{"formula": "TaAsS", "sg": "P21/c", "xc": "SevenNet-0 (machine-learned potential)", "remark": "doubtful: it relaxed to a cell whose proportions differ from the given one's by over 8%; without LO-TO splitting", "top zone-centre optical mode [cm^-1]": 312}
{"formula": "Mg2In2S2Se3", "sg": "P-3m1", "xc": "LDA", "lowest optical-branch frequency at the BZ center (negative for an imaginary mode) [cm^-1]": 26.59}
{"formula": "Li2ZnSnS3Se", "sg": "P1", "xc": "r²SCAN", "remark": "without LO-TO splitting", "top zone-centre optical mode [cm^-1]": 371}
{"formula": "ordered PbSnS0.5Se1.5", "sg": "Pmm2", "case": "+1.5% uniaxial deformation along [010], cell otherwise fixed", "xc": "PET-OMat-S (machine-learned potential)", "remark": "without LO-TO splitting", "top zone-centre optical mode [cm^-1]": 184}
{"formula": "Cd2HgSeTe2", "sg": "Imm2", "xc": "r²SCAN", "volume per atom [Å³ per atom]": 33.3}
{"formula": "GePb10C", "sg": "P3m1", "xc": "r²SCAN", "E_f [eV atom⁻¹]": 0.52}
{"formula": "ordered Cs2AgTa0.5Nb0.5Se4", "sg": "F222", "xc": "r²SCAN", "bulk modulus [GPa]": 15}
{"formula": "cubic Na3Sb", "sg": "Fm-3m", "case": "+1.5% biaxial strain in the (001) plane", "xc": "HSE06", "calculated bandgap energy [eV]": 1.07, "expt.": "unstrained Na3Sb (α, P63/mmc): band gap = 1.1 eV"}
{"formula": "InSe", "sg": "Pnnm", "xc": "HSE06", "calculated bandgap energy [eV]": 0.89, "expt.": "InSe (phase not stated): band gap = 1.3 eV (298 K, direct, bulk)"}
{"formula": "ordered Ta0.75Nb0.25CoGe", "sg": "P-43m", "xc": "LDA", "electron effective mass m* [mₑ]": 1.52}
{"formula": "In4Al4P3As5", "sg": "Cm", "xc": "PBEsol", "lowest optical-branch frequency at the BZ center (negative for an imaginary mode) [cm^-1]": 41.88}
{"formula": "RbK4CuO2Te", "sg": "P4/mmm", "xc": "r²SCAN", "remark": "without LO-TO splitting", "top zone-centre optical mode [cm^-1]": 633}